First-principles data

r2SCAN predicts that a Ga atom (bonded to 5 O; 3.96 Å from the defect) at an O vacancy (charge 0; the missing O was bonded to 1 In, 1 Ga and 1 Zn; nearest metals Ga at 1.5 Å, In at 1.9 Å, Zn at 3.0 Å, Zn at 3.4 Å and Zn at 3.7 Å) in underdense amorphous InGaZnO<sub>4</sub> of density 5.24 g/cm³ (remark: such values missed their lab check; a learned potential made the glass) has a ⁷¹Ga NMR quadrupolar coupling parameter C_Q of -20.9 MHz and a quadrupole asymmetry parameter η of 0.62.